Crystal & Symmetry & Case & Functional & Remark & Result \\
\hline
strontium digallide & P6/mmm & +4.5% axial strain in the [1-100] direction & LAK & doubtful & strain energy 17.77 meV per atom \\
Mn2AlB2 MAB phase & Cmmm & +1.2% biaxial strain in the (100) plane & HISS & doubtful & strain energy 0.066 meV per atom; direction-averaged in-plane stress σ_ip (positive for tension) 1.176 GPa \\
Ba2CuO3 & Immm & - & PBEsol & - & V/N 17 Å3/atom \\
InGa4AlN6 & P3 & -0.5% axial strain in the [0001] direction & HSE06+BSE & - & 589 nm reflectivity 18.26 %; optical constant n at 589 nm 2.492 \\
CsCdCl2Br & P4/mmm & - & HSE06 & - & bulk elastic modulus 31 GPa \\
Cd3MgS2Se2 & Cmmm & +1% axial strain in the [010] direction & SOGGA11 & - & V/N 21 Å3/atom \\
InGa3Al2As2Sb4 & P1 & ordered, space group P1, 36% unlike pairs & HSE06 & - & V/N 28 Å3/atom \\
LuAgTeSe & P2/m & - & PET-MAD-S 1.6 (machine-learned potential) & - & bulk elastic modulus 51 GPa \\
GaAlN2 & Cm & - & MACE-MPA-0 (machine-learned potential) & - & V/N 11 Å3/atom \\
beta-manganese dioxide & - & (001) in-plane biaxial strain of -0.75% & PBEsol+DMFT & - & largest local d moment surviving at long times in the paramagnet 2.890 Bohr magnetons; largest unscreened (instantaneous) d-shell local moment 3.097 Bohr magnetons \\
Co4InNi & P-6m2 & - & HSEsol & - & calculated energy gap 0.0 eV \\
CrSn2 & P6222 & -1.5% biaxial strain in the (0001) plane & PBEsol & - & strain along the (0001) plane normal 0.725 % \\